Formula & Space group & Case & Functional & Remark & Result \\
\hline
MoOF4 adsorbed on Mo(110) precovered with 10.7 O per nm² & - & 1.12 nm² cell & RPBE//rev-vdW-DF2 & the same calculation in rev-vdW-DF2 missed its lab check on clean surfaces; the layer rearranges into a higher form than its reference, and a lower one may exist; an adsorbed state may be short-lived; it may split as it lands; the layer has a lower arrangement that the search missed & change in adsorption energy from the clean surface (positive if weaker) 2.16 eV \\
monoclinic HfO2 & P21/c & Ir on Hf's site, charge +2, spin 3/2, about C1 symmetry, nucleus: O with 1 Ir at 1.86 Å and 2 Hf at 2.17 to 2.23 Å, 1.86 Å from the atom with the most spin & PBEsol on HSE06 geometries & the ground state is unsure & isotropic ¹⁷O hyperfine coupling a -4.59 MHz; axial ¹⁷O hyperfine coupling b (A∥ = a + 2b) 7.78 MHz; quadrupole coupling eQVzz/h of ¹⁷O -4.73 MHz; net spin on the atom (in its Voronoi cell) 0.295 electrons \\
clean InN(0001)-(2×2) with In adatoms & - & reaction HCl(g) → Cl* + H* (dissociative adsorption; Cl goes to the In adatom and H to the In rest atom) at an adatom and the nearest rest atom (bare In and bare In), 1.30 nm² cell & rev-vdW-DF2//r2SCAN+rVV10 & not checked against measurements; its electronic state is in doubt; the path was followed in a higher electronic state; the surface has already gained unpaired spins & adsorption energy before reaction (negative if bound) -0.23 eV \\
alpha-quartz SiO₂ & P3₂21, no. 154 & nearest-neighbor Ga_Si–Liᵢ pair, in its lowest form at each charge & HSE06 & not checked against measurements & change in formation energy at a hydrostatic volume change of -1.5% (charge 0) 50 meV; change in formation energy at a hydrostatic volume change of +1.5% (charge 0) -46 meV; change in formation energy at -2% biaxial strain in the (001) plane (charge 0) 161 meV; change in formation energy at +2% biaxial strain in the (001) plane (charge 0) -149 meV; change in formation energy at -1% strain under uniaxial stress along [100] in the most favourable orientation (charge 0) 13 meV; change in formation energy at +1% strain under uniaxial stress along [100] in the most favourable orientation (charge 0) -50 meV \\
AlN & - & nearest-neighbor B_Al–Va_N pair, charge 0, spin 1/2, about Cs symmetry, nucleus: Al with 3 N at 1.89 to 1.90 Å, 3.36 Å from the atom with the most spin & r2SCAN on HSE06 geometries & the isotropic part lacks core polarization & isotropic ²⁷Al hyperfine coupling a 38.0 MHz; axial ²⁷Al hyperfine coupling b (A∥ = a + 2b) 5.16 MHz \\
reaction Ru(C2H5)Cp(CO)2* → RuCp(CO)2* + C2H5* on Ru(10-15) precovered with 8.9 CO per nm² & - & 1.69 nm² cell & r2SCAN+rVV10//rev-vdW-DF2 & the same calculation in rev-vdW-DF2 missed its lab check on clean surfaces' barriers; the barrier may be far too high, as the path may not begin at the reactant's lowest pose; it binds differently on the clean surface & energy of the transition state less that on the clean surface, both relative to the gas 0.91 eV \\
reactant complex of the gas-phase reaction CoCp2 + Si(OH)3(Si(OH)3) → Co(Si(OH)3)Cp + Si(OH)3(cyclo[CHCHCHCHCH]) & - & doublet; second reactant: a molecular model of an oxygen vacancy, which is an Si-Si bond; surface modeled: silica & ωB97X-D3(BJ) & - & Si-C distance (bond that the reaction forms) 3.76 Å; Si-C Mayer bond order (bond that the reaction forms) 0.00 \\
zinc-blende GaP & F-43m & Si on Ga's site next to a vacancy of Ga, charge 0, Cs symmetry, local vibrational mode: the highest of 4, mainly a stretch of P-Si & r2SCAN & the ground state's spin is unsure; a nearby empty level may soften the modes too much & harmonic wavenumber 462 cm-1; harmonic wavenumber (64-site cell, one k-point) 479 cm-1; harmonic wavenumber (³⁰Si in place of ²⁸Si at the defect's Si) 454 cm-1 \\
bare (010) β-Ga₂O₃ & - & C atom (in C6H16NSi; bonded to H, N and 2 C; C-N 1.51 Å, C-C 1.52 to 1.53 Å) of reacted SiH3(NiPr2) (split into C6H16NSi (on Ga and O) and H (on Ga)), coverage 0.73 per nm² & r2SCAN ΔSCF on r2SCAN+rVV10 geometries & its lab check passed, but had no case like this; the surface is metastable, as it has a lower form; other products may be lower & core-level C 1s binding energy (from the vacuum level of the adsorbate-free surface, calibrated to one measured line) 291.33 eV \\
an O vacancy with added NH near the interface of orthorhombic Hf0.5Zr0.5O2(100) on amorphous SiO2 & - & 0.3 Å into the orthorhombic Hf0.5Zr0.5O2 from interface 1 & HSE06 & one site in one model & net spin moment (charge state -1) 1 μB; largest Hirshfeld spin of one atom, on Zr (charge state -1) 0.67 μB \\
lone potassium adatom on suspended monolayer 1H-MoSe₂ with one Mo and three of its coordinating Se atoms missing, cut from the upper surface & - & at the transition state for passing through & r2SCAN+rVV10 & - & height above the sheet's mid-plane -0.51 Å; Bader charge of K 0.73 e; Hirshfeld moment of K 0.02 μB; net spin moment 1 μB; shortest K-Se distance 2.88 Å; shortest K-Mo distance 3.27 Å \\
formation of CH₃SiHClSiCl(CH₃)CH₃ from SiCl(CH₃)₃ and SiHCl via gas-phase insertion & - & - & ωB97X-D3(BJ) & - & Si-C distance (broken bond, in the product) 3.49 Å; Si-C Mayer bond order (broken bond, in the product) 0.00; Si-Si distance (new bond in the product) 2.32 Å; Si-Si Mayer bond order (new bond in the product) 0.91; Si-C distance (new bond in the product) 1.86 Å; Si-C Mayer bond order (new bond in the product) 1.14 \\
the aqueous oxidation of the Si-H bond of SiH3-H by H2O2 with NH3 & - & 3 further explicit waters, etchant at 1 mol/L, its parts already together, an alternative to the lowest path found, one-step oxidation & PBE0-D3(BJ)/SMD//B3LYP-D4 & this method missed its lab check & Gibbs energy barrier at 25 °C (largest rise from the reactants or any minimum reached first) 101.1 kJ/mol \\
aq. reaction producing SiH₃F + Si(OH)₄ from H₂O + Si(OH)₃(SiH₂F) & - & undissociated molecules at 1 mol/L in pure water, no explicit solvent & ωB97M-V/C-PCM//B3LYP-D4 & checked against only a few measurements & Gibbs energy of reaction at 25 °C -141.1 kJ/mol \\
transition structure of the aqueous acid hydrolysis (H₃O⁺) of Al-N in the Al(OH)₂(H₂O)-NH₂ model cluster of AlN & - & 3 further explicit waters, etchant at 1 mol/L, hydrolysis; at this point: Al-N breaks and H transfer & ωB97M-V/SMD//B3LYP-D4 & - & Al-N Wiberg bond order (bond to the leaving group) 0.12; intrinsic atomic orbital charge on the central Al 1.57 e; intrinsic atomic orbital charge on the leaving N -0.84 e \\
a free-standing (011) film of 8 cation layers cut from polar orthorhombic (Pca21) ZrO2 & - & polar axis c, with 1 HF taken up on each face per 38 Å² cell & one-shot HSE06 on r2SCAN+rVV10 orbitals and geometries & not checked against measurements; the bare film is only metastable; it may have no barrier to the lower form; sensitive to the arrangement of H; only metastable & change in ionisation energy from the bare film (from the bulk band edge, mean of both faces) 1.73 eV \\
amorphous phase of TeO₂ & - & reaction Te-O + HF → Te-F + H-O of one molecule with one Te-O bond, at one 2.22 Å bond picked for a low transition state, with the attacked Te bonded to 4 O, and the leaving O to 2 Te at an angle of 132° to the bond & PBE0-D3(BJ) on r2SCAN+rVV10 geometries & the same calculation in r2SCAN+rVV10 missed its lab check on reaction energies; a learned potential made the glass; other bonds change too; the molecule splits at another bond first & reaction energy (from the free gas and the empty glass, negative if favourable) -0.40 eV \\
Ge & - & nearest-neighbor Al_Ge–Fᵢ pair, at the measured lattice, charge 0, C1 but nearly Cs symmetry, atom: the defect's F, with 1 Al and 1 Ge as neighbours & r2SCAN & the cell may be too small & single-atom (Einstein) wavenumber (stiffest axis, with all other atoms held) 569 cm-1; single-atom (Einstein) wavenumber (middle axis, with all other atoms held) 198 cm-1; single-atom (Einstein) wavenumber (softest axis, with all other atoms held) 105 cm-1 \\
(100) slab of the tetragonal P42/nmc polymorph of ZrO₂ between short-circuited Ir(110) capacitor plates & - & 8 cation planes thick, clamped to the polar phase's lattice, pseudocubic indices, fourfold axis in the plane along the polar phase's long axis, fcc Ir strained to fit the film, abrupt single-domain model & TASK on r2SCAN+rVV10 geometries & the same calculation in HSE06 missed its lab check & electron barrier (mean of both interfaces) 2.23 eV; hole barrier (mean of both interfaces) 3.10 eV \\
product complex of the gas-phase protolysis Ru(C2H5)Cp(CO)2 + CH3SH → Ru(C2H5)(CH3S)(CO)2 + CpH & - & singlet & PW6B95-D3(BJ)//ωB97X-D3(BJ) & not checked against measurements & enthalpy at 298 K relative to the separated reactants 67.5 kJ/mol \\
a proton bound to O at the head-to-tail 90° domain wall on (011) in polar orthorhombic (Pca21) Hf0.5Zr0.5O2 & - & a twin that exchanges b and c, by the operation (a,c,b), cations ordered in planes that alternate along a, charge +1, defect at (0.25, 0.75, 0.75) of the non-polar parent's cell, 3-fold O site, one defect per 75 Å² of wall & r2SCAN+rVV10 & not checked against measurements; the periodic cell distorts the wall's potential step; the wall slides freely from some places; the wall is held partway through a step, so it depends on the defects' spacing; uncorrected for its images' field, which can attract the wall & binding energy to the wall (positive if they attract) 0.259 eV \\
conversion of Al(CH₃CH(CH₂)CH₃)Cl₂(ad) to Al(CH₃CH(CH₂)CH₃)Cl(ad) + Cl(ad) on the mixed Al/Ru termination of RuAl(110) & - & - & r2SCAN+rVV10//rev-vdW-DF2 & this method puts whole depositions too far uphill; the slab's lower magnetic state isn't used & reaction energy (each species adsorbed separately) 0.13 eV \\
amorphous InGaZnO4 & - & In atom (bonded to 6 O; 3.98 Å from the defect) at an O vacancy with one H 3.4 Å away (charge -1; as H on metal; the missing O was bonded to 3 In and 1 Ga; the metals nearest to the vacant site are Ga at 1.5 Å, Zn at 1.9 Å, Ga at 2.2 Å, Zn at 3.2 Å and Ga at 3.3 Å) & r2SCAN & not checked against measurements; a learned potential made the glass; metals trap two of the electrons, and in HSE06 such forms are almost never as stable as charge +1; without the cell's charged background, about 0.2 eV higher per unit of positive charge; with the core hole its sign may differ & initial-state In 1s binding-energy shift (relative to its element's mean in the defect-free film) -0.26 eV; initial-state In 1s binding-energy shift (relative to the same atom without the defect) -0.26 eV \\
rutile GeO2 (P42/mnm) with Si on 6.25% of the Ge sites (2.2×10²¹ cm⁻³) & - & periodic array of neutral dopants, at the undoped r2SCAN lattice, no spin-orbit coupling & LAK on r2SCAN geometries & not checked against measurements & shift of the valence band edge on doping (aligned at the host's cores) 0.044 eV; spectral weight kept by the valence band edge 99 %; share of the valence band edge on Si 0.0 %; shift of the conduction band edge on doping (aligned at the host's cores) 0.038 eV; spectral weight kept by the conduction band edge 99 %; share of the conduction band edge on Si 1.8 % \\
single Al adatom on monolayer h-BN & - & - & HSE06+D3(BJ)//r2SCAN+rVV10 & the same calculation in r2SCAN+rVV10 missed its lab check on metal adatoms & adsorption energy from the free atom (negative if bound) -0.429 eV \\
pristine Co(0001) & - & ordered monolayer of the alcohol C10H5F17O (R-OH → RO* + ½ H2, R = 1H,1H,2H,2H-perfluorodecyl), 3.17 molecules per nm², 1 per cell & optB88-vdW on rev-vdW-DF2 geometries & not checked against measurements & reaction energy per molecule (from the uncoated surface and the gas, negative if favourable) -1.95 eV \\
Pca2₁ HfO₂:C (3.12% anion-site substitution, 3.12% of O sites vacant for charge compensation) & - & stress-free, Hf32C2O60 cell, single domain, axis 1 the long one and 3 along the polarization as counted from fluorite & LDA & not checked against measurements & elastic constant C11 419 GPa; elastic constant C22 398 GPa; elastic constant C33 391 GPa; elastic constant C23 139 GPa; elastic constant C13 137 GPa; elastic constant C12 172 GPa \\
a-In-Ga-O (cation ratio In:Ga = 1:1) & - & O atom (bonded to 1 In and 2 Ga; 3.28 Å from the defect) at interstitial H (charge -1; as a hydroxyl; nearest metals Ga at 2.3 Å, Ga at 2.6 Å, In at 2.6 Å, In at 2.9 Å and Ga at 3.1 Å) & r2SCAN & such values missed their lab check; a learned potential made the glass; metals trap two of the electrons, and in HSE06 such forms are almost never as stable as charge +1; includes a lasting rearrangement of the glass & quadrupole coupling C_Q of ¹⁷O 6.51 MHz; field-gradient asymmetry η 0.43 \\
reactant complex of the gas-phase abstraction Mo((CH3)3CN)2(N(CH3)2)2 + CH3 → Mo(CH3C(CH2)(CH3)N)((CH3)3CN)(N(CH3)2)2 + CH4 & - & doublet & ωB97M-V//ωB97X-D3(BJ) & not checked against measurements & enthalpy at 298 K relative to the separated reactants -9.3 kJ/mol \\
the gas-phase reaction Sb(CF3)3 → Sb(CF3)2 + CF3 & - & - & a collision-limit estimate on r2SCAN-D4//PBE0-D3(BJ) & not checked against measurements & log10 of an upper bound on the high-pressure rate constant in s⁻¹ (300 °C) 0.8; log10 of an upper bound on the high-pressure rate constant in s⁻¹ (400 °C) 3.7 \\
the gas-phase protolysis Ru(C2H5)Cp(CO)2 + H2O2 → Ru(OOH)Cp(CO)2 + C2H6 & - & - & r2SCAN-D4//ωB97X-D3(BJ) & the same calculation in ωB97M-V missed its lab check on activation energies & transition-state enthalpy at 298 K (relative to the separated reactants, singlet path, step 1 of 2) 139.3 kJ/mol \\
the reaction tmm* → CH2C(CH)CH2* + H* on Al-terminated Ni2Al3(10-11) & - & tmm: trimethylenemethane & rev-vdW-DF2 & not checked against measurements & reaction energy (each species adsorbed separately) 0.32 eV \\